[r2SCAN+rVV10] methylated amorphous SiO2 (a model of SiOCH), with 2.8 Si-CH3 and 1.4 OH per nm², reaction O-H* + Ru(EtCp)2 → O-Ru(EtCp)* + EtCpH (Ru(EtCp)2 = bis(ethylcyclopentadienyl)ruthenium) at a full inhibitor layer of (3-aminopropyl)triethoxysilane (bound by APTES + H* → SiC7H18NO2* + C2H6O; 0.7 per nm²), 1.45 nm² cell (remark: one patch of a glass that a learned potential made; the slab may have a lower form): net Bader charge of the reacting O atom at the TS = -1.45 e, net Bader charge of the reacting H atom at the TS = 0.42 e, net Bader charge of the reacting Ru atom at the TS = 0.79 e, net Bader charge of the reacting C atom at the TS = -0.21 e
[r2SCAN+rVV10] a-HfO2 (6.7 OH/nm²), reaction HfCl4 → HfCl3* + Cl* at a full inhibitor layer of 1,2-ethanedithiol (bound by ethanedithiol + OH* → C2H5S2* + H2O; 3.3 per nm²), less one molecule per cell,, 1.19 nm² cell (remark: one patch of a glass that a learned potential made; the inhibitors move aside, over an unknown barrier): net Bader charge of the reacting O atom at the TS = -1.28 e, net Bader charge of the reacting Cl atom at the TS = -0.72 e